{"formula": "RbCuVF₅", "sg": "Imma, no. 74", "xc": "PBE+U", "net magnetic moment μ [μ_B/atom]": 0.25}